Computed values

| Formula | Symmetry | System | Theory | Result |
|---|---|---|---|---|
| orthorhombic SrGe2O5 | Pbam | - | DFT (r2SCAN) | electronic permittivity by r2SCAN 3.71 |
| trigonal FePtSbO6 | P-31c | - | r2SCAN+U | largest atomic moment 4.06 μB; magnetisation 0.00 T; lead of parallel spins over the best other order -18 meV per magnetic atom |
| rhombohedral Y2CTe | R-3m | (10-17)-oriented surface | DFT (r2SCAN) | surface energy 0.80 J/m² |
| rhombohedral Zr2NiAl3 intermetallic | R-3m | (21-31)-oriented surface, NSP calculation | DFT (PBEsol) | surface energy 2.10 J/m² |